Calculated properties

We ran rev-vdW-DF2//r2SCAN+rVV10 on the reaction [C6H5S]* + Ru(tmm)(CO)3 → [C6H5S]Ru(tmm)(CO)2* + CO (Ru(tmm)(CO)3 = tricarbonyl(trimethylenemethane)ruthenium) at a full inhibitor layer of benzenethiol (bound by PhSH + NH2* → C6H5S* + NH3; 3.4 per nm²), less one molecule per cell, on amorphous Si₃N₄ film surface with NH₂ and NH site densities of 4.3 and 4.3 nm⁻², respectively (1.16 nm² periodic slab model) (remark: not checked against measurements; its edge-sharing tetrahedra may be unusually reactive; one patch of a glass that a learned potential made; the slab has a lower form) and found that its reaction energy with the products still adsorbed, referenced to the separated reactants is 1.68 eV and its reaction energy including product desorption, relative to the separated reactants is 1.68 eV. We ran RPBE//rev-vdW-DF2 on the reaction CH3OH* → CH3* + OH* on Ir(111) (remark: not checked against measurements) and found that its ΔE of reaction with adsorbates at infinite separation is 0.11 eV. When the gas-phase dissociative electron attachment e⁻ + Si(NEt2)2 → Si(NEt2)⁻ + NEt2 is calculated with PBE0-D3(BJ)//ωB97X-D3(BJ) (remark: not checked against measurements; a ground state's spin is unsure), the thermochemical threshold Eth(0 K) is 3.06 eV. We ran harmonic transition-state theory on rev-vdW-DF2 on the reaction Ti(CH3)2Cp2* → Ti(cyclo[CCHCHCHCH])(CH3)2(Cp)* + H* on Si-terminated C54-TiSi2(111) precovered with 17.6 Ti per nm² (periodic surface cell of 1.82 square nanometres) (remark: this method missed its lab check on clean surfaces' barriers; the program warned about an electronic state; it may split as it lands; the barrier may be too low, as DFT didn't follow the whole path; may be too fast, as any rise to the separated fragments isn't counted) and found that its log10 of the forward rate coefficient in s⁻¹ at 200 °C is 13.0, its log10 of the forward rate coefficient in s⁻¹ at 300 °C is 13.1 and its log10 of the forward rate coefficient in s⁻¹ at 400 °C is 13.1. We ran r²SCAN on a S_Cu center in theta-copper dialuminide (No. 140) (remark: not checked against measurements) and found that its relaxation volume is 9.6 Å^3, its rate of change of formation energy with (001) in-plane biaxial tensile strain is -52 meV/%, its rate of change of the formation energy with uniaxial-stress tensile strain along [100], lowest value over orientations is -41 meV/% and its maximum ∂E_form/∂ε over orientations, uniaxial tension along [100] with lateral relaxation is 8 meV/%. When Al substituting for Co at the coincidence interface of Si-terminated CoSi2(111) with Ta-terminated WC-type TaN(0001) (solute at its lowest-energy site, one per 0.86 nm², with TaN strained -2.2% and -2.2% to fit a 7:12 surface-cell match at 10.9° rotation) is calculated with r²SCAN (remark: an idealized interface, with no sites tried inside the TaN), the closest Al-Si separation at the solute atom is 2.48 Å, the closest Al-Ta separation at the solute atom is 2.69 Å and the atomic volume of the Al solute (Voronoi) is 15.3 Å^3. We ran RPBE//rev-vdW-DF2 on the reaction Al(CH3CH(CH2)CH3)(Cp)* → Al(CH3CH(CH2)CH3)* + (Cp)* on Al/Sc-terminated Al3Sc(111) (remark: this method puts whole depositions too far uphill) and found that its ΔE of reaction with adsorbates at infinite separation is -0.95 eV. We ran LAK on r2SCAN geometries on an In atom (neighbours O at 2.10, 2.20, 2.21, 2.27, 2.31 and 2.54 Å; nearest metal Ga at 3.05 Å; 4.62 Å from the defect) at an O vacancy (charge +1; the missing O was bonded to 2 In and 2 Zn; nearest metals In at 2.0 Å, Zn at 2.2 Å, Zn at 2.6 Å, In at 3.2 Å and In at 3.5 Å) in amorphous In-Ga-Zn oxide (In:Ga:Zn = 4:2:3) (remark: not checked against measurements; a learned potential made the glass; it may ionize in a larger cell; the isotropic part lacks core polarization; this form is never the stable one in HSE06) and found that its isotropic ¹¹⁵In HFCC is 254 MHz, its weakest principal hyperfine coupling to the indium-115 nucleus is 253 MHz, its A_mid(¹¹⁵In) (hyperfine principal value of intermediate magnitude) is 253 MHz and its largest-magnitude eigenvalue of the In-115 hyperfine matrix is 255 MHz. We ran DLPNO-CCSD(T)/CBS//B3LYP-D4 plus ωB97M-V/SMD solvation on acid hydrolysis of the Si–N bond in SiH₃-NHSiH₃ (a cluster model of H-rich nitride or polysilazane) by H₃O⁺ in aqueous solution (3 extra explicit H2O, [etchant] = 1 M, associative pathway) (remark: this method missed its lab check; rough, as its top isn't a saddle; ωB97M-V's Si-N barriers are far below those from measured etch rates) and found that its Gibbs energy of activation at 25 °C taken as the largest increase from the reactants or any preceding minimum is 36.1 kJ/mol and its common logarithm of the transition-state theory (TST) rate per bond per second in 1 molar etchant at 25 °C is 6.5. When a C atom (bonded to 2 H, and to 2 Ru and Al of the surface) of intact adsorbed CH2 on pristine RuAl (110) facet (1.00 nm⁻² coverage) is calculated with RPBE ΔSCF on r2SCAN+rVV10 geometries (remark: not checked against measurements), the C 1s chemical shift from carbon bonded to 4 H in the free CH₄ molecule, vacuum-referenced by adding the adsorbate-free surface's work function is -3.07 eV. We ran PBEsol at r2SCAN's lattice on the (Zr_Hf–Hᵢ) defect complex in monoclinic hafnia (No. 14) (C1 geometry, q = +1) and found that its d(H–O) at the defect is 0.999 Å and its d(H···O) from the defect H to the closest acceptor it faces is 1.86 Å. We ran PBE0-D3(BJ)//ωB97X-D3(BJ) on the gas-phase dissociation Sn(CH2tBu)Cl3 → SnCl3 + CH2tBu (remark: not checked against measurements) and found that its BDE(0 K) is 2.77 eV.